Simulation summary

Formula & Space group & System & Method & Remark & Result \\
\hline
Cu$_8$Pd & I4/mmm, tetragonal & - & MACE-MPA-0 (machine-learned potential) & - & formation enthalpy -0.05 eV atom⁻¹ \\
Ni$_3$CoGeSi$_3$ & Pmm2, orthorhombic & - & HSE & - & mean density of states in a window of roughly ±0.4 eV centred on E$_F$ 0.132 states/eV per atom \\
InCuY$_4$ & P2$_1$/m, monoclinic & (110) facet, slab thickness = 8.3 Å & HSE & - & theoretical energy band gap 0.00 eV \\
CaBSi & P-6m2, hexagonal & (11-20) facet, slab thickness = 8.8 Å & HISS & - & theoretical energy band gap 0.00 eV \\
Ga$_3$Ta$_5$ & I4/mcm, tetragonal & - & rev-vdW-DF2 & - & mean density of states in a window of roughly ±0.4 eV centred on E$_F$ 0.598 states/eV per atom \\
SnCuMgS$_4$ & Imma, orthorhombic & Bi atom occupying a Mg lattice site (Bi$_{Mg}$), 1 out of 4 & r²SCAN & - & mean density of states in a window of roughly ±0.4 eV centred on E$_F$ 0.511 states/eV per atom \\
SrB2PtO6 & R-3 & Ge substituting for B, 7.14% Ge & TASK & - & cell spin magnetic moment 0.999 μ_B; highest spin moment of any atom 0.204 μ_B \\
cubic perovskite CdRbF$_3$ & - & In atom occupying a Cd lattice site (In$_{Cd}$), 1 out of 7 & r²SCAN & - & ΔE$_{sub}$ 0.54 eV \\
Zn$_2$CuRu & R-3m, rhombohedral & - & r²SCAN & - & atomic volume 13.1 Å³ per atom \\
AlCoIrMn & F-43m, cubic & (110) facet, slab thickness = 10.3 Å & HSE & - & theoretical energy band gap 0.00 eV \\
Ca3RhZn3 & P-1 & Al substituting for Zn (3-fold site), 1 in 12 & r²SCAN & - & cell length a 4.172 Å; b-axis length 5.829 Å; c-axis length 14.65 Å; mean dopant–neighbour distance over the 3 closest atoms 2.454 Å; relative variation of the volume per atom 0.239 % \\
hexagonal MnLiBO$_3$ & - & Zn atom occupying a Li lattice site (Zn$_{Li}$), 1 out of 6 & r²SCAN+rVV10 & not the ground state; doubtful: the moment doesn't fit the electron count, so bands are partly filled on this k-mesh & cell spin magnetic moment 30.28 μ_B; highest spin moment of any atom 4.327 μ_B \\
Nb$_2$ScO$_6$ & P2$_1$/c, monoclinic & (010) facet, slab thickness = 4.8 Å & GGA-PBEsol & - & theoretical energy band gap 0.00 eV \\
AlZn$_2$PdY$_4$ & R-3m, rhombohedral & (10-10) facet, slab thickness = 4.3 Å & HSEsol & - & mean density of states in a window of roughly ±0.2 eV centred on E$_F$ 0.862 states/eV per atom \\
Ga$_2$Co$_2$Y & I4/mmm, tetragonal & (100) facet, slab thickness = 4.0 Å & r²SCAN & - & mean density of states in a window of roughly ±0.2 eV centred on E$_F$ 0.961 states/eV per atom; spin polarization ratio near the Fermi energy -42.78 %; highest spin moment of any atom 1.557 μ_B \\
TaSe$_2$ & P-6m2, hexagonal & two-dimensional crystal, 1-layer-thick film & rVV10 & - & formation enthalpy -0.63 eV atom⁻¹ \\
ThSe2Cl2 & C2/m & - & r²SCAN+rVV10 & doubtful & hole effective mass (harmonic mean over directions) 1.171 m_0 \\
Al$_4$NiPtIr$_2$ & P4mm, tetragonal & neutral antisite Ni on the Ir sublattice (Ni$_{Ir}$) (8-fold site), 32-atom supercell, referenced to the pure elements & GGA-PBEsol & - & energy of formation 0.65 eV \\
Rh$_{12}$Ce$_4$Si & Im-3m, cubic & neutral Rh vacancy (V$_{Rh}$) (9-fold site), 34-atom simulation cell & GGA-PBEsol & - & mean density of states in a window of roughly ±0.4 eV centred on E$_F$ 0.937 states/eV per atom \\
Ir$_4$LaGe$_6$ & I-42m, tetragonal & (001) facet, slab thickness = 8.9 Å & optB88-vdW & - & work function φ 4.66 eV \\
ScOI & - & two-dimensional crystal & HSE12 & - & ionization energy 6.55 eV \\
Ba$_4$B$_2$N$_4$O & Cmce, orthorhombic & Ga atom occupying a B lattice site (Ga$_{B}$), 1 out of 8 & HSE & - & ΔE$_{sub}$ 3.99 eV \\
AuAsTe & Cm, monoclinic & (010) facet, slab thickness = 8.0 Å & r²SCAN & - & theoretical energy band gap 0.00 eV \\
Al$_5$Mn & P-62m, hexagonal & (10-10) facet, slab thickness = 8.1 Å & LDA & doubtful: it includes the strain energy of another functional's geometry & surface energy γ 1.46 J/m² \\
CuPt$_2$ & - & (0001)-oriented film, ca. 13 Å thick, outermost platinum exchanged for nickel & HSE12s & - & mean density of states in a window of roughly ±0.2 eV centred on E$_F$ 0.343 states/eV per atom; spin polarization ratio near the Fermi energy -1.62 %; highest spin moment of any atom 1.022 μ_B \\
Li₂LuS₄Y & I4̄m2 & - & r²SCAN & - & bulk modulus B$_0$ 60 GPa \\
LaCaSe$_2$ & I4$_1$/amd, tetragonal & neutral antisite La on the Ca sublattice (La$_{Ca}$), 32-atom supercell, referenced to the pure elements & GGA-PBEsol & - & energy of formation -0.10 eV \\
Cd$_2$Pb$_4$Se$_5$Te & P-3m1, trigonal & (10-10) facet, slab thickness = 3.7 Å & GGA-PBEsol & - & CBM depth below vacuum 3.93 eV \\
CaTeMoO$_6$ & P-42$_1$m, tetragonal & - & r²SCAN+rVV10 & - & crystallographic density D$_x$ 4.702 g/cm3; mean NN distance 1.863 Å; cell length a 5.328 Å; c-axis length 8.947 Å; mean separation ⟨d⟩ between calcium and its 6 closest neighbors 2.404 Å \\
Y2Pd4Sn & R-3m & - & GGA-PBEsol & - & atomic volume 19.4 Å³ per atom \\
Al$_6$WTa & Cmmm, orthorhombic & - & vdW-DF3-opt1 & - & mean density of states in a window of roughly ±0.4 eV centred on E$_F$ 0.387 states/eV per atom \\
In$_3$Ni$_2$ & P-3m1, trigonal & Ir atom occupying a Ni lattice site (Ir$_{Ni}$), 1 out of 12 & r²SCAN & - & ΔE$_{sub}$ -0.11 eV \\